Within SevenNet-0 (machine-learned potential), CaGdPTe (space group R3m, no. 160) is found to have a softest optical mode frequency at q = 0 (negative if unstable) of 87.57 1/cm.